* SiO₂/Si(001), Si atom (bonded to 4 O at 1.57 to 1.77 Å; 2.5 Å from the defect's centre; 5.3 Å into the amorphous SiO2 from the interface) at a Si dangling bond (backed by three O) (charge +1; 3.4 Å into the amorphous SiO2 from the interface) in a stack: PBEsol ΔSCF on HSE06 geometries (remark: atoms' shifts narrowly missed their lab check; one small model of the interface; a final state kept from drawing electrons into an empty level; the frozen core made Si's shifts 12% too large in test molecules) core-level Si 2p binding-energy shift (relative to the same atom without the defect) 1.76 eV, initial-state part of the Si 2p shift (relative to the same atom without the defect) 1.80 eV, final-state (screening) part of the Si 2p shift (relative to the same atom without the defect) -0.04 eV